Computed values

BaCuO2 in Cmcm | r2SCAN | density of states N(E) averaged over approximately EF ± 0.2 eV 0.169 states/eV per atom
MoAs in P63/mmc, (11-20) surface, 6.6 Å film | PBEsol | γ_surf 1.84 J m-2
CdZn5STe5 in P3m1, substitutional In impurity at the Cd site, 1 in 4 | r2SCAN+D3(BJ)-ATM (remark: doubtful: the moment doesn't fit the electron count, so bands are partly filled on this k-mesh) | total magnetic moment per cell 0.775 μB | largest local spin magnetic moment μ_spin 0.128 μB
AlBNSb in R3m, Zn substituting for Al, 1 in 7 | PBEsol | a-axis length 3.400 Å | c-axis lattice parameter 17.37 Å | mean dopant–neighbour distance over the 3 closest atoms 2.191 Å | relative change in volume per atom 0.586 %
Ba2Sr2IrRhO8 in Amm2 | LDA (remark: doubtful: it includes the strain energy of another functional's geometry) | alloy formation enthalpy from the I4mm parent compounds BaSrIrO4 and BaSrRhO4 -6.820 meV/atom
MgCd2ZnSe4 in I-4, neutral Mg antisite on the Zn site, 32-atom cell | PBE | theoretical largest energy gap near the Fermi level 1.216 eV | theoretical electronic gap between occupied and empty levels 1.216 eV
TiCrAlC in P-3m1, (10-10) surface, 10.3 Å film | r2SCAN (remark: doubtful) | density of states N(E) averaged over approximately EF ± 0.2 eV 0.795 states/eV per atom
β-brass (CuZn) in Pm-3m, (110) surface, 8.4 Å film | PBE (remark: doubtful) | density of states N(E) averaged over approximately EF ± 0.2 eV 0.348 states/eV per atom